Crystal & Space group & System & Method & Remark & Result \\
\hline
Hf$_2$Se$_6$Ti & R$\bar{3}$, no. 148 & - & rVV10 & without LO-TO splitting & ω$_{max}$(Γ) 229 cm⁻¹ \\
InIrLiNb & F$\bar{4}$3m, no. 216 & - & hybrid DFT (HSE06) & - & theoretical bandgap energy 1.12 eV \\
As$_6$BGa$_5$ & Pmm2, no. 25 & - & DFT-PBEsol & - & theoretical bandgap energy 0.52 eV \\
Al3AsSb2 & I-4m2 & +1.5% uniaxial strain along [001] & DFT (r2SCAN) & - & mean transverse strain ε$_{trans}$ -0.468 % \\
AlBa$_2$Mg$_2$ & C2/m, no. 12 & - & r²SCAN+SOC & - & V/N 35.6 Å³/atom \\
lithium niobite & P6$_3$/mmc, no. 194 & +2% biaxial strain in the (10-10) plane & r²SCAN+D3(BJ)-ATM & without LO-TO splitting & ω$_{max}$(Γ) 704 cm⁻¹ \\
ordered Sr$_{0.5}$Ca$_{0.5}$Cl & R$\bar{3}$m, no. 166 & - & DFT-PBEsol & - & minimum optical phonon frequency ω$_{min}$ at the Γ point (imaginary modes negative) 63.40 cm⁻¹ \\
AlGeP & R3m, no. 160 & on the lattice of AlSiP & hybrid DFT (HSE06) & - & theoretical direct band gap 1.997 eV \\
B$_4$TaTi & P6/mmm, no. 191 & - & r²SCAN+rVV10 & - & V/N 8.8 Å³/atom \\
GaMg$_2$Zr$_2$ & I4/mmm, no. 139 & - & MACE-MPA-0 (machine-learned potential) & without LO-TO splitting & ω$_{max}$(Γ) 213 cm⁻¹ \\
Ba$_2$CuZn & R3m, no. 160 & - & rev-vdW-DF2 & - & V/N 37.0 Å³/atom \\
SnHfSi2O8 & C2/m & - & DFT (r2SCAN) & - & formation energy -2.74 eV atom⁻¹ \\